ωB97X-D3(BJ) run on TaH2(CH3)3···AlH2Cl product complex formed by gas-phase ligand exchange between TaH(CH3)3Cl and AlH3, spin singlet finished: distance between the Ta and Cl atoms whose bond is broken in the reaction = 4.19 Å, MBO of the Ta–Cl bond that breaks in the reaction = 0.03, distance between the Al and H atoms whose bond is broken in the reaction = 2.00 Å, MBO of the Al–H bond that breaks in the reaction = 0.22, Ta–H distance (bond formed in the reaction) = 1.79 Å, MBO of the Ta–H bond that forms in the reaction = 0.74